Computed values

## TiWCu, (100) film, about 8 Å thick (on the ordered crystal's own axes)
N12 results
mean density of states in a window of roughly ±0.2 eV centred on EF: 0.973 states/eV per atom

## RuTa₅(1 0 0) surface [C2/m], 9.7 Å film
GGA-PBEsol results
surface formation energy: 3.4 J m⁻²

## BiLaNa₂Te₄ [P2/m], neutral native Bi interstitial (Biᵢ), 32-atom cell
DFT-LDA results
remark: doubtful: the moment doesn't fit the electron count, so bands are partly filled on this k-mesh
net spin magnetisation per cell: 0.524 μ_B
maximum site-projected spin moment: 0.088 μ_B

## HfNb2Al2 [P4/mbm]
GGA-PBEsol results
mean density of states in a window of roughly ±0.4 eV centred on EF: 0.657 states/eV per atom